HSE06 at r2SCAN's lattice predicts that the yttrium–hydrogen complex (Y(Ca)–H(i)) in α-CaF2 (defect charge 0, tetragonal C4v symmetry) has a bond length H-Y (at the defect) of 2.216 Å.